Formula  Space group  Case  Method  Remark  Result  expt.
TiGeSi  C2/c  (001) face, 8.6-Å-thick slab  DFT (LDA)  -  density of states within about 0.2 eV of the Fermi energy 0.809 states/eV per atom  -
Hf6C5  C2/m  -  PET-MAD-S 1.6 (machine-learned potential)  -  average volume per atom 13.6 Å3/atom  -
delta-Al3Ni2  P-3m1  (0001) face, 4.9-Å-thick slab  PW91  -  computed band gap Eg 0.00 eV  -
ScInO3  R3c  (11-20) surface, 5.4 Å film  MACE-MPA-0+D3(BJ) (machine-learned potential)  -  γ_surf 1.60 J/m^2  -
SnGe3  P3m1  (11-20) face, 6.3 Å layer with hydrogen surface passivation  DFT-PBE  -  conduction band minimum below the vacuum level 3.32 eV  -
Ge-IV  -  neutral single vacancy, pure-element reservoirs, 32-atom supercell  GFN1-xTB (tight binding)  -  energy of formation 0.71 eV  Ge (Fd-3m): vacancy formation energy 2 eV (quenching)
GeSi2  C2/m  -  SevenNet-0 (machine-learned potential)  -  enthalpy of formation -0.01 eV per atom  -
Sn3SSe3Te2  -  arsenic replacing selenium (site 3 of 3) in a sheet, 11.1% As-doped  rSCAN  doubtful: the k-mesh, or the interpolation on it, may be too coarse  work function Φ 5.76 eV  -